First-principles data

La<sub>2</sub>Rh<sub>2</sub>PdGa<sub>3</sub> in Amm2 by PBEsol → theoretical band-gap energy 0.00 eV
LaAsO<sub>4</sub> in I4<sub>1</sub>/amd, -3% biaxial strain in (001), no Poisson relaxation by HSE06 → theoretical band-gap energy 6.29 eV
YbMn<sub>2</sub>Sn<sub>2</sub> in I4/mmm, at the lattice parameters of YbMn<sub>2</sub>Ge<sub>2</sub> by MS-B86bl (remark: 4f levels left out) → theoretical band-gap energy 0.00 eV
Fe<sub>5</sub>Co<sub>2</sub>Ni<sub>5</sub> in C2/m by r2SCAN+rVV10 → theoretical band-gap energy 0.00 eV
Co<sub>7</sub>Sn in Fm-3m by SCAN → theoretical band-gap energy 0.00 eV
CrPb<sub>2</sub> in P6<sub>2</sub>22 by PBEsol+DMFT → theoretical band-gap energy 0.00 eV
Co4In3Sn3 in P2/c by HISS → theoretical band-gap energy 0.00 eV
ScTa<sub>6</sub>Nb<sub>2</sub> in P-3m1, [11-20] axis strained by +2%, remaining dimensions unchanged by r²SCAN → theoretical band-gap energy 0.00 eV
Nb5W4Co in P4/mmm, +3% biaxial strain in the (100) plane, other dimensions held by r2SCAN+SOC (remark: not the ground state; doubtful) → theoretical band-gap energy 0.00 eV
CaSbAsO<sub>6</sub> in P312 by revTPSS → theoretical band-gap energy 3.25 eV
FeCuC<sub>5</sub>N<sub>6</sub>O in I4mm by DD-RSH-CAM → theoretical band-gap energy 6.38 eV
TaWS<sub>2</sub>Te<sub>2</sub> in P3m1, under biaxial strain of -3.6% in the (0001) plane by rev-vdW-DF2 → theoretical band-gap energy 0.00 eV
CdSnAsP in C2 by SG4 → theoretical band-gap energy 0.00 eV
La2AsN in P4/mmm, -1.2% uniaxial strain along [110] by LDA (VWN) → theoretical band-gap energy 0.00 eV
SiNH6F in R3m, at 2 GPa by r2SCAN+D3(BJ) → theoretical band-gap energy 5.50 eV
TaNbFe<sub>4</sub> in P-3m1 by PBEsol+DMFT → theoretical band-gap energy 0.00 eV